crystal & space group & functional & result \\
\hline
SrY4Zn5 & P4/mmm & r2SCAN & shortest Y–Zn bond length 3.02 Å; shortest Sr–Zn bond length 3.37 Å \\
FePd$_{8}$Zn$_{2}$ & Immm & r2SCAN & shortest Pd–Zn bond length 2.57 Å; shortest Fe–Pd bond length 2.65 Å \\